Computed values

According to rev-vdW-DF2, the band of the antisymmetric N-C stretch of CH2 bonded to C and N (mixed with the rock of CH3 bonded to C; rock of CH2 bonded to C and N; one mode per cell) at the reacting site after the step O-H* + SiMe3(NEt2) → O-SiMe2(NEt2)* + CH4 on amorphous SiO2 with a surface OH density of 4.1 nm⁻² (1.5 nm² cell) (remark: such values missed their lab check in r2SCAN+rVV10; one small patch, and a learned potential made the glass; the product may have lower forms) has a harmonic wavenumber of 1133 cm-1.